DFT results

Crystal  Case  Functional  Remark  Result
Ti(OiPr)4 adsorbed on 4H-SiC(0001), with one H on each top Si atom  coverage 0.64 per nm², intact  r2SCAN+rVV10  -  shortest nonbonded distance from adsorbate Ti to surface H 3.38 Å; largest change in Ti-O bond length on adsorption -0.010 Å
TiCl4 on the (100)-(2×1) face of diamond with one H per dimer atom  associative (non-dissociative) adsorption at 0.99 nm⁻²  r2SCAN+rVV10  the gap nearly closes, so it's sensitive to the cell and method  shortest nonbonded distance from adsorbate Ti to surface H 3.38 Å; largest change in Ti-Cl bond length on adsorption 0.005 Å
Ti(NMe2)4 adsorbed on Si(100)-(2×1), with one H on each dimer atom  associative (non-dissociative) adsorption at 0.85 nm⁻²  r2SCAN+rVV10  -  shortest nonbonded distance from adsorbate Ti to surface H 3.21 Å; largest change in Ti-N bond length on adsorption 0.015 Å
Ti(OiPr)4 adsorbed on Ge(100)-(2×1), with one H on each dimer atom  associative (non-dissociative) adsorption at 0.39 nm⁻²  r2SCAN+rVV10  -  shortest nonbonded distance from adsorbate Ti to surface H 2.69 Å; largest change in Ti-O bond length on adsorption 0.013 Å